{"formula": "gaseous GeMe(OH)", "case": "name: hydroxo(methyl)germanium", "xc": "B2GP-PLYP-D3(BJ)//ωB97X-D3(BJ)", "remark": "not checked against measurements", "vertical ionisation energy (VIE) [eV]": 8.73, "adiabatic ionization energy [eV]": 8.40, "vertical electron affinity [eV]": 0.09, "adiabatic electron affinity [eV]": 0.25, "vertical electron detachment energy of the anion [eV]": 0.33}
{"formula": "aqueous cleavage of the B-O bond of B(OH)2-OPO(OH)2 (a cluster model of borophosphosilicate glass) by HF with H3O⁺", "case": "3 further explicit waters, etchant at 1 mol/L, its parts already together, associative path", "xc": "LC-ωPBE-D3(BJ)/SMD//B3LYP-D4", "remark": "this method missed its lab check", "Gibbs free energy of activation ΔG‡ at 25 °C for the greatest climb from the reactants or any previously reached minimum [kJ/mol]": 36.2, "log10(k_Eyring/s⁻¹) per bond at 25 °C with 1 mol/L pre-associated etchant": 6.5}
{"formula": "gas-phase reaction PH2(hmds) → PH2 + hmds", "case": "hmds: bis(trimethylsilyl)amido", "xc": "CCSD(T)//PBE0-D3(BJ)", "remark": "not checked against measurements", "bond dissociation enthalpy at 298 K [kJ/mol]": 334.1}
{"formula": "aluminum- and cerium-doped Pca2_1 HfO2 with the two dopants on 12.5% and 6.25% of the cation sites respectively and 3.12% of the O sites vacant for charge compensation", "case": "stress-free, one quasi-random Hf26Al4Ce2O62 cell", "xc": "r²SCAN+rVV10", "effective coordination number around O": 3.2, "mean bond length around O [Å]": 2.092}